Relaxed structures from a DFT study of these cases:
- solid Cr(C10H12O)(CO)3 (C10H12O has SMILES OC1CCCc2ccccc21); molecular crystal
- gaseous Cr(C10H12O)(CO)3 (C10H12O has SMILES OC1CCCc2ccccc21)

They can include metastable forms, forms that only their symmetry keeps from distorting, and reference structures, such as a clean host or a free molecule. Many lattices were held, and may come from another functional.

The crystal (Cr(C10H12O)(CO)3), relaxed in rev-vdW-DF2 with the lattice free:
{"group": "P2_1/c", "cell": {"a": 14.144, "b": 7.732, "c": 25.137, "beta": 122.44}, "sites": [["C", "4e", 0.0663, 0.6696, 0.4908], ["C", "4e", 0.0723, 0.1696, 0.7136], ["C", "4e", 0.1077, 0.6688, 0.5561], ["C", "4e", 0.1088, 0.0785, 0.6733], ["C", "4e", 0.1131, 0.581, 0.7145], ["C", "4e", 0.1283, 0.591, 0.4683], ["C", "4e", 0.1447, 0.173, 0.3165], ["C", "4e", 0.1676, 0.2491, 0.273], ["C", "4e", 0.1701, 0.5042, 0.0115], ["C", "4e", 0.2037, 0.1761, 0.674], ["C", "4e", 0.2103, 0.7343, 0.8202], ["C", "4e", 0.213, 0.5936, 0.5982], ["C", "4e", 0.2306, 0.0948, 0.3724], ["C", "4e", 0.2333, 0.5105, 0.5106], ["C", "4e", 0.2761, 0.5116, 0.5763], ["C", "4e", 0.2788, 0.2461, 0.2865], ["C", "4e", 0.2961, 0.0729, 0.9841], ["C", "4e", 0.3064, 0.1742, 0.7411], ["C", "4e", 0.3194, 0.6403, 0.7725], ["C", "4e", 0.3305, 0.6719, 0.0151], ["C", "4e", 0.3374, 0.6055, 0.1145], ["C", "4e", 0.3422, 0.0942, 0.3867], ["C", "4e", 0.3644, 0.1664, 0.3431], ["C", "4e", 0.3884, 0.0717, 0.123], ["C", "4e", 0.4041, 0.1661, 0.0334], ["C", "4e", 0.4642, 0.0723, 0.097], ["Cr", "4e", 0.2297, 0.5275, 0.7927], ["Cr", "4e", 0.2359, 0.7137, 0.0413], ["H", "4e", 0.0097, 0.2291, 0.1859], ["H", "4e", 0.0134, 0.2329, 0.0419], ["H", "4e", 0.0296, 0.0784, 0.7277], ["H", "4e", 0.0359, 0.0626, 0.6247], ["H", "4e", 0.0592, 0.1744, 0.3059], ["H", "4e", 0.0604, 0.7312, 0.5736], ["H", "4e", 0.0969, 0.592, 0.418], ["H", "4e", 0.1385, 0.5536, 0.1915], ["H", "4e", 0.1794, 0.1884, 0.1584], ["H", "4e", 0.2108, 0.0324, 0.4043], ["H", "4e", 0.2249, 0.1143, 0.6423], ["H", "4e", 0.2378, 0.1636, 0.947], ["H", "4e", 0.2498, 0.6013, 0.6489], ["H", "4e", 0.3142, 0.5266, 0.4593], ["H", "4e", 0.3298, 0.0373, 0.7552], ["H", "4e", 0.3717, 0.2082, 0.129], ["H", "4e", 0.384, 0.2011, 0.5407], ["H", "4e", 0.4086, 0.0314, 0.4293], ["H", "4e", 0.4311, 0.0692, 0.2116], ["H", "4e", 0.4481, 0.157, 0.3512], ["H", "4e", 0.4567, 0.638, 0.3692], ["H", "4e", 0.4599, 0.1799, 0.0156], ["H", "4e", 0.467, 0.1823, 0.7715], ["H", "4e", 0.4845, 0.5623, 0.5918], ["O", "4e", 0.0379, 0.6164, 0.6633], ["O", "4e", 0.1283, 0.1325, 0.4926], ["O", "4e", 0.1965, 0.6313, 0.3371], ["O", "4e", 0.3739, 0.7188, 0.7585], ["O", "4e", 0.3948, 0.6491, 0.9995], ["O", "4e", 0.4007, 0.242, 0.2459], ["O", "4e", 0.4035, 0.5311, 0.1604], ["O", "4e", 0.4399, 0.5101, 0.6834]]}

A free molecule (13 C, 1 Cr, 12 H and 4 O atoms), relaxed in rev-vdW-DF2:
30
pbc="F F F"
H 1.433 -1.992 -1.509
H 0.744 2.625 -2.558
H 1.946 2.483 -1.269
H 2.069 0.534 -2.881
H 0.403 0.083 -2.433
H -0.088 3.085 -0.134
H -1.077 2.017 -1.126
H 2.822 0.291 -0.563
H -1.481 0.181 3.436
H 0.159 -1.722 3.254
H -1.589 1.899 1.631
H 1.649 -1.881 1.24
O -3.158 -2.689 1.947
O -0.617 -3.021 -1.385
O -3.222 0.208 -1.157
C -2.365 -1.99 1.446
C -0.825 -2.201 -0.566
C -2.415 -0.24 -0.435
O 2.215 -1.529 -1.147
C 1.025 2.028 -1.677
C 1.323 0.581 -2.073
C -0.094 2.1 -0.631
C 1.863 -0.175 -0.863
C -0.791 0.13 2.593
C 0.136 -0.945 2.49
C -0.851 1.096 1.573
C 0.973 -1.034 1.366
C 0.009 1.029 0.434
C 0.921 -0.053 0.329
Cr -1.116 -0.896 0.668
